Calculated properties

Within r2SCAN+SOC, neutral hydrogen at an interstitial site in Ag4SnBi (space group #216) (24-atom supercell) is found to have a DOS within ~0.4 eV of E_F of 0.319 states/eV per atom.
The (11-20) surface of Au3Ag3In2 (space group #156) (7.4 Å thick layer) was studied in WC (remark: doubtful: it includes the strain energy of another functional's geometry), where its specific surface energy equals 0.94 J/m².